First-principles data

SrCaPt4Sb4 (P4/nmm, No. 129), 2 + 2 superlattice by GGA-PBEsol → calculated electronic band gap 0.00 eV
ZrTa2N (P4/nmm) by DFT-LDA (remark: doubtful: it includes the strain energy of another functional's geometry) → ΔEf -1.04 eV per atom
cobalt distannide (CoSn2) (I4/mcm, No. 140) by r²SCAN → calculated electronic band gap 0.00 eV
Nb2Co3Si Laves phase by GGA-PBEsol → volume 12.5 A^3/atom
Fr2PtH2 (I4/mmm) by PET-MAD-S 1.6+D3(BJ) (machine-learned potential) → volume 27.4 A^3/atom
Ni4Au (Immm, No. 71) by GGA-PBEsol → ΔEf 0.08 eV per atom
Sb2S2Te, 2D form by rev-vdW-DF2 → electron affinity 5.03 eV
Ba3STeSe (P2/c), 2 + 2 superlattice by r²SCAN → calculated electronic band gap 2.11 eV